r2SCAN predicts that an As–Zn defect pair (As_Ga–Zn_Ga) in zinc-blende GaAs [F-43m] (charge -1, atom: As with 4 As at 2.53 to 2.61 Å, part of the defect) has a Bader charge of As (ground state) of 0.21 e and a change in the Bader charge of As (from the perfect crystal) of 0.88 e.
HSE06 on r2SCAN geometries predicts that an O atom (bonded to 2 In and 1 Ga; to 3 In and 1 Ga without the defect; 2.59 Å from the defect) at an O vacancy with one H 3.6 Å away (charge -1; as H on metal; the missing O was bonded to 3 In; the metals nearest to the vacant site are Ga at 1.7 Å, In at 1.7 Å, In at 2.3 Å, In at 3.1 Å and In at 3.1 Å) in amorphous In-Ga-Zn oxide (In:Ga:Zn = 3:1:1) (remark: such values missed their lab check; a learned potential made the glass; it may ionize in a larger cell; metals trap two of the electrons, and in HSE06 such forms are almost never as stable as charge +1) has a quadrupole coupling C_Q of ¹⁷O of 5.03 MHz.
r2SCAN predicts that the Al-Cl pair (Al on Mo's site and Cl on Mo's site) in Mo [Im-3m] (108-site supercell, 3.07 Å apart, on lattice sites 2.73 Å apart, sharing no host neighbours) has a shortest Cl-Mo distance of 2.45 Å and a displacement of Cl off the lattice site of 0.49 Å.
HSE06 gives O_i near the interfaces of Hf0.5Zr0.5O2 with a SiO2 interlayer on Si(001) (1.5 Å into the amorphous SiO2 from interface 2, the first interface of SiO2 with Hf0.5Zr0.5O2, bonded to 1 O + 1 Si at charge 0, bonded to 2 Si at charge -2) (remark: one site in one model; the defect moves or rebonds away from this site; its depth differs with its charge) a net spin moment (charge state -1) of 1 μB, a length of the O atom's shortest bond, to Si (charge state -1) of 1.667 Å, an intrinsic atomic orbital (IAO) charge of the O atom (charge state -1) of -0.69 e and a largest Hirshfeld spin of one atom, on O (charge state -1) of 0.55 μB.
rev-vdW-DF2 gives atomic Cl adsorbed on Si-terminated tetragonal MoSi2(112) precovered with 9.7 CO per nm² (A = 1.24 nm²) (remark: the surface itself rearranges; the layer rearranges into a lower form than its reference; the layer has a lower arrangement that the search missed; may include a further rebuilding of the surface) a shortest bond from adsorbate Cl to surface Si of 2.09 Å.
HSE06 gives Mo in an interstitial position (Mo_i) in ordered In0.25Al0.75As [P-43m] (ordered alloy, elemental reference states for all atomic chemical potentials) (remark: a lower state may be missing; a hybrid suits this metal reservoir poorly; not checked against measurements) a formation energy with Fermi level in mid gap of 3.19 eV, a most stable charge with Fermi level in mid gap of 1 e, a formation energy with Fermi level at valence band top (charge +2) of 1.64 eV, a formation energy with Fermi level at valence band top (charge +1) of 2.11 eV and a formation energy with Fermi level at valence band top (charge 0) of 3.19 eV.
r2SCAN+rVV10 on rescaled r2SCAN geometries gives F in an interstitial position (F_i) in MoN [Pnma] (lowest-energy site, F coordinated by 3 Mo and 4 N, host N atoms relaxed off their lattice sites, F supplied by HF releasing H2) (remark: not checked against measurements; the defect's cell may have distorted, which slightly raises its energy) a solution energy (without zero-point energy) of 4.33 eV and a solution energy (with zero-point energy from r2SCAN) of 4.30 eV.
ωB97M-V/SMD//B3LYP-D4 predicts that the aqueous oxidation of the Ge-Ge bond of GeH-Ge at a corner of a ten-atom cage cut from germanium and capped with H, as on a (111) face (a cluster model of germanium) by HO2⁻ (reactants plus 3 explicit H2O, etchant conc. 1 M, multistep oxidative route) (remark: this method missed its lab check; no saddle was found, so a constrained structure stands in for it; in ωB97M-V/SMD it lies below a neighboring minimum, so is no barrier from that side) has a Gibbs energy of the first transition state relative to the separated reactants (Ge-O forms, 25 °C) of 102.3 kJ/mol.
HSE06 gives an In–H defect pair (In_Hf–H_i) in m-HfO2 (charge +1, spin 1/2, about C1 symmetry, nucleus: O with 3 Hf at 2.09 to 2.14 Å and 1 O at 2.32 Å, 2.32 Å from the atom with the most spin) an isotropic ¹⁷O hyperfine coupling a of -47.5 MHz, an axial ¹⁷O hyperfine coupling b (A∥ = a + 2b) of -50.4 MHz, a quadrupole coupling eQVzz/h of ¹⁷O of -4.70 MHz, a field-gradient asymmetry η of 0.30, a net spin on the atom (in its Voronoi cell) of 0.307 electrons and a net s spin on the atom (in its PAW sphere) of 0.008 electrons.
r2SCAN+rVV10//rev-vdW-DF2 gives Si2Cl6* → 2 SiCl3* on Si-terminated NbSi2(10-12) with 13.7 nm⁻² of preadsorbed F (A = 1.53 nm²) (remark: the same calculation in rev-vdW-DF2 missed its lab check on clean surfaces' barriers; the barrier may be too high, as the path starts above the reactants' lowest state; the surface itself rearranges; the layer rearranges into a higher form than its reference, and a lower one may exist; may include a further rebuilding of the surface; no saddle, and the path may rise further) an energy of the proposed path's top relative to the gas-phase reactant of 2.93 eV.
HSE06-D3(BJ)//r2SCAN+rVV10 with a ωB97M-V cluster correction predicts that the etch step (*O)SiF3 + ClF3(g) → *OClF2 + SiF4(g) (ClF3 breaking the last Si-O back bond; once the site has reacted with 2 HF) on α-cristobalite SiO2(101) with 4.9 single silanols per nm² (1.63 nm² cell) (remark: not checked against measurements) has an adsorption energy before reaction (negative if bound) of -0.37 eV, a reaction energy (from the separated reactants to the separated products) of 0.04 eV and a reaction energy (from the separated reactants to the adsorbed products, before desorption) of -0.22 eV.
r2SCAN + T-matrix gives Na on In's site in bixbyite In2O3 [Ia-3] (C2-symmetric In site, charge -2) (remark: not checked against measurements; the defect's scattering is probably a little low; a charged defect's resonance can depend on the cell's size; the change in the bonds probably reaches beyond the atoms calculated) a lowest resonant phonon-scattering frequency (sharp or broad, from the scattering phase shifts) of 4.8 THz.
ωB97M-V//ωB97X-D3(BJ) predicts that the gas-phase dissociation Ni(OH)(dmap)⁺ → Ni(dmap) + OH⁺ (dmap: 1-dimethylamino-2-propoxo) (remark: not checked against measurements) has a dissociation energy at 0 K of 8.99 eV.
DD-PBE0 on HSE06 geometries predicts that Mn on Hf's site in HfSiO4 [I41/amd] (charge +2, spin 5/2, about Cs symmetry, nucleus: Si with 4 O at 1.60 to 1.66 Å, 2.64 Å from the atom with the most spin) (remark: the isotropic part lacks core polarization) has an isotropic ²⁹Si hyperfine coupling a of -3.85 MHz and an axial ²⁹Si hyperfine coupling b (A∥ = a + 2b) of -0.69 MHz.
r2SCAN gives a C–H defect pair (C_Si–H_i) in 3C-SiC (3C polytype, charge 0, C3v symmetry, local vibrational mode: the highest of 5, mainly a stretch of C-H) (remark: rough, as the stretch pulls hard on its neighbours) an isotope shift of the harmonic wavenumber (D in place of the defect's H) of -762.3 cm-1, a harmonic H/D wavenumber ratio (D in place of the defect's H) of 1.364 and an isotope shift of the harmonic wavenumber (¹³C in place of ¹²C at a C 1.10 Å from the defect's H) of -7.6 cm-1.
r2SCAN gives an O atom (bonded to 1 In and 2 Ga; 3.90 Å from the defect) at interstitial H (charge -1; as a hydroxyl; nearest metals Zn at 2.3 Å, Ga at 2.5 Å, In at 2.7 Å, In at 3.0 Å and Ga at 3.1 Å) in amorphous In-Ga-Zn oxide (In:Ga:Zn = 2:3:1) (remark: such values missed their lab check; a learned potential made the glass; it may ionize in a larger cell; metals trap two of the electrons, and in HSE06 such forms are almost never as stable as charge +1; includes a lasting rearrangement of the glass) a quadrupole coupling C_Q of ¹⁷O of 2.85 MHz and a field-gradient asymmetry η of 0.86.
PBEsol on r2SCAN+rVV10 geometries predicts that a substrate-free Hf0.5Zr0.5O2 film 8 cation layers thick, cut parallel to the (011) plane of the monoclinic P21/c crystal (hafnium and zirconium occupying alternate planes, 1 HCl added to each face of the 38 Å² cell) (remark: not checked against measurements) has a surface energy (mean of both faces, relative to the crystal and free HCl at 0 K) of 0.48 J/m², an energy relative to the bulk monoclinic (P21/c) phase and free HCl at 0 K of 140.9 meV per cation and an energy change from the bare film (per HCl taken up, negative if favorable) of -2.531 eV.
RPBE molecular dynamics predicts that one impact of a neutral 35 eV Ar atom on GaN(0001) with three Cl for every four top Ga atoms (straight down the normal, aimed 1.42 Å off the Cl atom sitting 1.8 Å above the top and 0.16 Å off the Ga atom sitting 0.1 Å below the top, slab at 0 K) (remark: not checked against measurements; one trajectory, not a mean) has a greatest depth of the Ar (below the host's highest atom, negative above it) of -0.85 Å and a greatest recoil energy of any of the slab's atoms of 8.07 eV.
r2SCAN gives a Zn atom (bonded to 3 O and 1 H; to 4 O without the defect; 1.71 Å from the defect) at an O vacancy holding one H (charge +1; as H on metal; the missing O was bonded to 1 In and 2 Zn; nearest metals Zn at 1.8 Å, Zn at 1.9 Å, In at 2.4 Å, In at 3.4 Å and Zn at 3.5 Å) in amorphous In-Zn oxide (In:Zn = 1:1) (remark: such values missed their lab check; a learned potential made the glass) a quadrupole coupling C_Q of ⁶⁷Zn of -16.5 MHz and a field-gradient asymmetry η of 0.21.
B2GP-PLYP-D3(BJ)//ωB97X-D3(BJ) gives the reaction PCl2(NiPr2)(g) → PCl2(g) + NiPr2(g) (remark: not checked against measurements) a bond dissociation energy at 0 K of 3.10 eV.
ωB97M-V//ωB97X-D3(BJ) predicts that the gas-phase ion-pair formation e⁻ + Fe(dmbd)(CO)3 → Fe(dmbd)(CO)2⁻ + CO⁺ + e⁻ (dmbd: 2,3-dimethylbutadiene) (remark: not checked against measurements; the double hybrid and the other functionals disagree) has a thermochemical threshold energy at 0 K of 14.38 eV.
ωB97M-V/SMD//B3LYP-D4 gives breaking of the Ge–O bond of cluster Ge(GeH3)3–OGeH3 (model of the native oxide on germanium) by HF in water (microsolvated by 3 extra waters, 1 mol/L etchant, associative route) (remark: this method missed its lab check) a Gibbs energy of the reactant complex relative to the separated reactants (25 °C) of 13.9 kJ/mol, a Gibbs energy of the intermediate relative to the separated reactants (adduct, 25 °C) of 11.0 kJ/mol and a Gibbs energy of the product complex relative to the separated reactants (25 °C) of 9.0 kJ/mol.
r2SCAN ΔSCF on r2SCAN+rVV10 geometries predicts that a Si atom (in SiH2; bonded to 2 H, and to 2 O of the surface) of reacted SiH2Cl2 (split into SiH2 (on O) and 2 × Cl (with no bond to the surface)) on hydroxylated MgO(111) surface with 13.1 bridging OH groups per nm² (adsorption density 1.09 nm⁻²) (remark: not checked against measurements; other products may be lower) has a core-level Si 2p3/2 binding-energy shift (relative to Si bonded to 2 H and 2 Cl in gaseous SiH2Cl2) of -4.08 eV, an initial-state part of the Si 2p3/2 shift (relative to Si bonded to 2 H and 2 Cl in gaseous SiH2Cl2) of -3.17 eV and a final-state (screening) part of the Si 2p3/2 shift (relative to Si bonded to 2 H and 2 Cl in gaseous SiH2Cl2) of -0.91 eV.
r2SCAN+rVV10 gives the band of the antisymmetric N-C stretch of CH3 bonded to N (mixed with the rock of CH3 bonded to N; one mode per cell) at the reacting site after the step SiMe3* → SiMe2* + Me* (earlier: SiMe3(NMe2) dissociates at its bond to NMe2) on uncovered (0001) face of ruthenium (simulation cell of 1.0 nm²) (remark: the product may have lower forms) a mean length of the stretching bonds of 1.462 Å, a Cartesian force constant between the bond's two atoms (along the bond) of 18.4 eV/Å² and a share of the named motion in the band of 59 %.
r2SCAN-D4/SMD//B3LYP-D4 with no outer waters predicts that the aqueous equilibrium [Ir(H2O)6]³⁺ + C5H7O2⁻ ⇌ [Ir(C5H7O2)(H2O)4]²⁺ + 2 H2O (ligand, in any protonation state: acetylacetonate) (remark: the same calculation in ωB97M-V/SMD missed its lab check; the method's mean absolute error on like measurements is 10.1 log units) has a log10 of the binding constant at 25 °C of 31.2.
r2SCAN predicts that Ag→Al substitution (Ag in place of Al) at the Σ3 (111)[1-10] symmetric tilt GB in CsCl-structure IrAl (one impurity atom per 0.62 nm²) (remark: not checked against measurements; the fracture surfaces are metastable) has a Rice-Wang change in the work of separation per solute atom (negative if embrittling) (solute at its most stable site on either fracture surface) of 0.06 eV, a change in the work of separation per area (solute at its most stable site on either fracture surface) of 0.02 J/m² and a free-surface segregation energy from a substitutional site in bulk IrAl (negative if bound) (solute at its most stable site on either fracture surface) of -0.47 eV.
r2SCAN+rVV10//rev-vdW-DF2 predicts that the surface step Ni(CH2CHCH2)* + H* → Ni* + CH3CHCH2* over Al-terminated NiAl(100) (remark: the same calculation in rev-vdW-DF2 missed its lab check; a lower minimum lies just before the saddle) has an activation barrier from the separately adsorbed reactants of 1.57 eV.
optB88-vdW//rev-vdW-DF2 predicts that the reaction CoCp(CO)2(g) + 5/14 (CH3)3CNH2(g) → Co(s) + 15/14 CpH(g) + 5/14 CH3C(CH2)NH2(g) + 2 CO(g) (remark: this method missed its lab check, putting depositions too far uphill) has an electronic reaction energy of 2.32 eV, a reaction free energy with each gas at 1 bar (200 °C) of 0.66 eV, a reaction free energy with each gas at 1 bar (300 °C) of 0.35 eV and a reaction free energy with each gas at 1 bar (400 °C) of 0.05 eV.
r2SCAN-D4/SMD//B3LYP-D4 predicts that the aqueous cleavage of the Si-N bond of Si(OH)3-NHSiF3 (a cluster model of silicon nitride) by water (helped by H3PO4) (3 further explicit waters, etchant at 1 mol/L, associative path) (remark: this method missed its lab check) has a Gibbs energy of the reactant complex relative to the separated reactants (25 °C) of 7.8 kJ/mol, a Gibbs energy of the first transition state relative to the separated reactants (Si-O forms and H transfer, 25 °C) of 64.4 kJ/mol, a Gibbs energy of the first intermediate relative to the separated reactants (adduct, 25 °C) of 49.5 kJ/mol, a Gibbs energy of the second intermediate relative to the separated reactants (adduct, 25 °C) of 39.4 kJ/mol and a Gibbs energy of the product complex relative to the separated reactants (25 °C) of -13.2 kJ/mol.
r2SCAN predicts that an O atom (bonded to 3 In; 3.88 Å from the defect) at an O vacancy (charge +2; the missing O was bonded to 2 In and 2 Zn; nearest metals Zn at 2.3 Å, In at 2.4 Å, In at 2.4 Å, Zn at 2.7 Å and In at 3.8 Å) in amorphous oxide of In and Zn in the atomic ratio 5:1 (remark: not checked against measurements; a learned potential made the glass; without the cell's charged background, about 0.2 eV higher per unit of positive charge; with the core hole its sign may differ) has an initial-state O 1s binding-energy shift (relative to its element's mean in the defect-free film) of -0.05 eV and an initial-state O 1s binding-energy shift (relative to the same atom without the defect) of 0.46 eV.
r2SCAN on HSE06 geometries predicts that Cr on Sn's site in rutile SnO2 [P42/mnm] (charge 0, spin 1, about D2h symmetry, nucleus: O with 3 Sn at 2.05 to 2.07 Å, 3.8 Å from the atom with the most spin, mean of 4 alike) (remark: in a test radical the isotropic part was over 25% off the all-electron value) has an isotropic ¹⁷O hyperfine coupling a of -2.78 MHz and an axial ¹⁷O hyperfine coupling b (A∥ = a + 2b) of -0.37 MHz.
ωB97M-V/SMD//B3LYP-D4 gives the first intermediate in the aqueous cleavage of the Si-N bond of SiF2-NH in the ring SiF2NH(SiH2NH) (a cluster model of silicon nitride) by F⁻ (3 further explicit waters, etchant at 1 mol/L, associative path; at this point: adduct) a Si-N Wiberg bond order (bond to the leaving group) of 0.57, an intrinsic atomic orbital charge on the central Si of 1.92 e and an intrinsic atomic orbital charge on the leaving N of -1.19 e.